Simulation summary

[PBEsol] diamond-cubic Ge (space group Fd-3m), O on Ge's site, charge -1, 1 unpaired electron, O relaxed off the site, like an interstitial beside a vacancy (remark: from a small supercell, whose images affect the defect strongly; the host's gap nearly or wholly closes in this functional; rough, as an atom is too loosely held to be harmonic; the force constants are rough; sensitive to a small gap between the defect's levels): on-site spring constant k_min of oxygen in the most compliant direction = 0.6 eV/Å², intermediate principal value of the onsite force-constant tensor Φ_ii of the oxygen atom = 3.3 eV/Å², on-site spring constant k_max of oxygen in the direction of greatest stiffness = 20.3 eV/Å²
[HSE06] GaSb (gallium antimonide), Ti interstitial defect (remark: an unsure finite-size correction; a lower state may be missing; a charge may not be stable; this method missed its lab check on levels): zero-phonon line for electron capture in charge state +2 = 0.72 eV, reorganization energy for electron capture by the q = +2 defect = 0.06 eV, emission peak energy for radiative electron capture in charge state +2 = 0.66 eV, 300 K emission peak width (FWHM) for capture of a CBM electron by the +2 charge state = 0.14 eV
[LAK on r2SCAN geometries] amorphous InGaZnO₄ (a-InGaZnO₄), O atom (bonded to 3 In; 3.81 Å from the defect) at an O vacancy (charge 0; the missing O was bonded to 2 In and 1 Ga; nearest metals Ga at 1.7 Å, In at 1.9 Å, In at 2.7 Å, In at 3.5 Å and In at 3.6 Å) (remark: such values missed their lab check; a learned potential made the glass): C_Q(¹⁷O) = 4.04 MHz
[r2SCAN on r2SCAN+rVV10 geometries] bare RuAl(110), surface Ru atom (bonded to 6 Al and 4 Ru, and to 2 F of the adsorbate; 0.1 Å above the adsorbate-free surface's top heavy atom) beside reacted hexafluorobutadiene (split into 3 × F (on Al and Ru) and C4F3 (on Al and Ru)), coverage 1.00 per nm² (remark: other products may be lower): net Bader charge of the ruthenium atom in the ground state = -0.94 e, Bader atomic charge q(Ru) in the core-hole final state, hole charge counted = -0.88 e